CaCO3 [R32] by HSE06 → theoretical density 2.636 g/cm³, mean distance to the closest neighbouring atom 1.504 Å, a-axis length 4.954 Å, cell length c 8.901 Å, mean distance between the calcium site and the 6 closest atoms 2.381 Å [measured: CaCO3 (calcite, R-3c): density = 2.71 g/cm³ (298 K)]
CsCo2P2 [I4/mmm] by HSE06 → bulk modulus B 66 GPa
Sr2SnO4 [Cmce] by HSE06 → average volume per atom 15 Å³/atom
Tl2SnSTe2 [P3m1] by r2SCAN+SOC → N(E) within ~0.2 eV of E_F 0.520 states/eV per atom
ScSbO4 [P21/c] by PBEsol → average volume per atom 12 Å³/atom
Sc2CuAl [Amm2] by PBEsol → lowest Γ-point phonon frequency excluding acoustic modes (imaginary reported as negative) 131.6 cm⁻¹
ordered YTe0.5S0.5 [R-3m] by SevenNet-l3i5 (machine-learned potential) → average volume per atom 25 Å³/atom
Co2NiAl2 [R3m] by optPBE-vdW → formation energy from the elements -0.4 eV atom⁻¹
MnRhPtIn [F-43m] by AM05 (remark: doubtful: it includes the strain energy of another functional's geometry) → formation energy from the elements -0.3 eV atom⁻¹
MgIn2SnN4 [I-42m] by LDA → calculated lowest direct bandgap 0.473 eV
Pd3CuSn2 [P4/mmm] by MACE-MPA-0 (machine-learned potential) → G_VRH 22.08 GPa, Hill Young's modulus E_H 62.06 GPa, elastic stiffness constant C11 129.4 GPa, elastic stiffness constant C12 110.3 GPa, elastic stiffness constant C13 92.03 GPa, elastic stiffness constant C33 136.7 GPa
Cd3Hg2Se5 [R3m], -1% biaxial strain in the (10-10) plane by PBEsol+D3(BJ) → average volume per atom 28 Å³/atom